{"formula": "NaTl-type LiIn", "xc": "r2SCAN meta-GGA", "density [g/cm³]": 5.08, "energy above competing phases [meV/atom]": 12, "cohesive energy [eV/atom]": 2.35, "states at Fermi level [per eV per atom]": 0.16, "experiment": "density = 5.158 g/cm³ (single crystal, 293 K)"}
{"formula": "Co2MnCrO6(OH)2", "sg": "P1, triclinic", "xc": "r2SCAN meta-GGA", "volume [Å³ per atom]": 8}